Computed values

- cubic Mo (Im3̄m), randomly distributed substitutional Ta on Mo sites, concentration of 25.0 per 100 host sites: r2SCAN on PBEsol geometries approx. Mo share of PDOS(E_F) 74 %, approx. Ta share of PDOS(E_F) 26 %
- cubic Cu (Fm3̄m), randomly distributed substitutional Ti on Cu sites, concentration of 2.9 per 100 host sites: r2SCAN on PBEsol geometries approx. Cu share of PDOS(E_F) 84 %, approx. Ti share of PDOS(E_F) 16 %